DFT results

When CoNiAl₅ (Cm, monoclinic) is calculated with MACE-MPA-0 (machine-learned potential), the bulk modulus is 114 GPa.
We ran HSE06@PBE on the (0001) surface of β-Si3N4 (P63/m) (4.4 Å film) and found that its ionization energy is 6.74 eV.
We ran DFT (PBEsol) on As_{Si} in Ta₂Si (I4/mcm, tetragonal) (1-in-8 replacement) and found that its substitution energy is 0.88 eV.
We ran SCAN on V_{Ir}⁰ in post-perovskite CaIrO₃ (30 atoms per supercell) (remark: doubtful) and found that its density of states within about 0.4 eV of the Fermi level is 0.262 states/eV per atom, its spin polarisation near the Fermi level is -4.32 %, its net spin moment of the cell is 3.868 μB and its largest spin moment on one atom is 1.087 μB.
We ran DFT (PBEsol) on a (001) thin film of MoCo₂B₄ (with a thickness of about 12 Å) and found that its density of states within about 0.2 eV of the Fermi level is 0.400 states/eV per atom.
When the (101) surface plane of CoSn₂ (I4/mcm, tetragonal) (slab thickness = 10.2 Å) is calculated with r2SCAN+rVV10, the surface energy is 1.02 J/m².
When the (100) surface plane of Cd₃SSeTe (Imm2, orthorhombic) (slab thickness = 8.9 Å) is calculated with revTPSS, the calculated band gap is 1.32 eV.
When vacancy-ordered double perovskite Rb₂SnCl₆ (Fm-3m, cubic) is calculated with DFT (r2SCAN), the formation energy is -1.74 eV per atom. Experiment gives it a formation enthalpy of -1529 kJ/mol (single crystal, 298 K).
We ran DFT (r2SCAN) on AlIn₂Ga₃As₆ (P31m, trigonal) and found that its formation energy is -0.44 eV per atom.
When ordered CsCdI₂.₅Br₀.₅ (I4/mmm, tetragonal) is calculated with DFT (r2SCAN), the volume is 41.3 Å³ per atom.
When P_{O} (next to 1 Mg and 3 Mo) in Mg₂Mo₃O₈ (P6₃mc, hexagonal) (1-in-16 replacement) is calculated with DFT (r2SCAN) (remark: doubtful: it includes the strain energy of another functional's geometry), the substitution energy is 5.10 eV.
When the (010) surface plane of Cd₂SnO₄ (Pbam, orthorhombic) (slab thickness = 10.0 Å) is calculated with DFT (PBEsol), the ionization energy is 5.97 eV.
When V_{Ti}⁰ in ordered Hf₀.₅Ti₀.₅B₂ (P6/mmm, hexagonal) (24 atoms per supercell) is calculated with DFT (r2SCAN), the mean outward shift of the defect site's first shell of neighbours is -0.003 Å and the largest shift of a host atom is 0.021 Å.
When Cd₃SSe₂ (P-3m1, trigonal) is calculated with DFT (PBEsol), the density of states within about 0.4 eV of the Fermi level is 0.154 states/eV per atom.
We ran DFT (PBEsol) on Zn₆SeS₂Te₃ (P31m, trigonal) and found that its formation energy is -0.53 eV per atom.
We ran DFT (PBE) on Oᵢ⁰ in hexagonal WC (carbon-rich, 36 atoms/cell) (remark: doubtful: it includes the strain energy of another functional's geometry) and found that its formation energy is 3.94 eV.